DFT results

According to a collision-limit estimate on CCSD(T)//PBE0-D3(BJ), the gas-phase reaction BMe2(OH) → BMe(OH) + Me (remark: not checked against measurements) has an upper-bound log10 k(p→∞) at 200 °C, with k in s⁻¹ of -28.8, an upper-bound log10 k(p→∞) at 300 °C, with k in s⁻¹ of -20.5 and an upper-bound log10 k(p→∞) at 400 °C, with k in s⁻¹ of -14.7.
According to HISS, a defect of charge +2 consisting of holes self-trapped as a peroxide in non-crystalline InGaZnO₄ (within a few Å of an O site at EV, original Zn–O bond distances 1.89/1.98/2.00/2.00 Å) (remark: a learned potential made the glass; not checked against measurements, and a related check on crystals missed; one site in one model) has a charge-state transition level (+2/0) under the CBM of 2.10 eV and a charge-state transition level (+2/0) referenced to the VBM of 1.19 eV.
At the transition-state theory on optB88-vdW//r2SCAN+rVV10 (no better than guessing on published processes) level, the initial uptake of RuO4 after the inhibitor 1,3-dimethylimidazol-2-ylidene (100 Pa; a full layer wherever it stays) on bare Ru(0001) versus amorphous SiO2 with 4.1 OH per nm² (precursor at 10 Pa) (remark: r2SCAN+rVV10 missed its lab check on sticking probabilities; first steps on ideal surfaces, not a film's selectivity; one patch of a glass that a learned potential made; the slab has a lower form; this approach missed its lab check on selectivity; uptake on Ru(0001) may be too high; uptake on SiO2 may be too high) shows a log10 of the Ru(0001)/SiO₂ uptake rate ratio at 150 °C of 9.3, a log10 of the Ru(0001)/SiO₂ uptake rate ratio at 250 °C of 8.2 and a log10 of the Ru(0001)/SiO₂ uptake rate ratio at 350 °C of 7.5.
According to r2SCAN, O migration by the interstitial mechanism in AuAl2 (space group Fm-3m) (at the highest saddle for diffusion in three dimensions, O next to 3 Al) has a minimum O-Al distance of 1.77 angstrom, a distance between the O atom and the closest Al site of the perfect lattice of 1.44 angstrom and a jump length of O of 1.07 angstrom.
At the r2SCAN+rVV10 level, one adsorbed Rh atom at a B-type step (triangular, {111}-like step face) on Rh(111) (remark: this method missed its lab check on metal adatoms; the slab's magnetism may be an artefact) shows an adsorption energy at the step foot, relative to the free atom (negative = bound) of -5.197 eV.
According to r2SCAN+rVV10 on rescaled r2SCAN geometries, an interstitial H atom in NbN (space group P-6m2, hexagonal) (P_H₂ = 1 bar, solid solution only, compounds not considered) (remark: not checked against measurements) has a common logarithm of the equilibrium H-to-host atom ratio in solid solution at 100 °C of -13.4, a common logarithm of the equilibrium H-to-host atom ratio in solid solution at 400 °C of -9.1 and a common logarithm of the equilibrium H-to-host atom ratio in solid solution at 800 °C of -7.2.
According to HSE06 ΔSCF on r2SCAN+rVV10 geometries, a C atom (bonded to 3 H and C; one of 3 alike) of intact adsorbed AlEt3 on a-SiO₂ (4.1 Si-CH₃/nm²) (at a coverage of 0.69/nm²) (remark: not checked against measurements; one small patch, and a learned potential made the glass; at best metastable, as a reacted form is lower) has a C 1s binding energy shift relative to C bonded to 3 H and C in gas-phase AlEt3 of -1.53 eV.
According to rev-vdW-DF2//r2SCAN+rVV10, the reaction ZrCp(NMe2)3 → Zr(C5H5)(NMe2)2* + NMe2* (ZrCp(NMe2)3 = (cyclopentadienyl)tris(dimethylamido)zirconium) on amorphous HfO2 with 6.7 OH per nm² (1.19 nm² cell) (remark: r2SCAN+rVV10 missed its lab check on barriers; a lower path may exist; one patch of a glass that a learned potential made; the saddle may be that of another motion) has an ETS relative to the separated reactants of 0.06 eV.
At the r2SCAN level, an O atom (bonded to 1 In and 3 Ga; 3.13 Å from the defect) at an O vacancy holding one H (charge -1; as H on metal; the missing O was bonded to 1 In and 2 Ga; nearest metals In at 1.6 Å, Ga at 1.7 Å, Ga at 2.0 Å, Zn at 3.4 Å and In at 3.8 Å) in amorphous oxide with a metal composition of In:Ga:Zn = 1:2:1 (remark: not checked against measurements; a learned potential made the glass; metals trap two of the electrons, and in HSE06 such forms are almost never as stable as charge +1; without the cell's charged background, about 0.2 eV higher per unit of positive charge; with the core hole its sign may differ) shows a ΔEB(O 1s, initial state) with respect to the pristine-film O average of 0.05 eV and a defect-induced initial-state shift in the O 1s binding energy of the same atom of 0.11 eV.
At the rev-vdW-DF2 level, N₂* → 2 N* on the Si-terminated (10-12) surface of TaSi₂ (remark: not checked against measurements; the surface itself rearranges) shows a reaction energy at infinite separation of the adsorbed species of -2.38 eV.
At the r2SCAN-D4//ωB97X-D3(BJ) level, the reaction InF₃(C₂H₄)(g) + e⁻ → InF₂(C₂H₄)⁺(g) + F⁻(g) + e⁻ (remark: not checked against measurements) shows a 0 K thermochemical limit for the reaction of 9.11 eV.
According to rev-vdW-DF2, BCl₂* dissociation to BCl* + Cl* at the (111) surface of nickel (remark: not checked against measurements) has a reaction energy at infinite separation of the adsorbed species of -0.95 eV.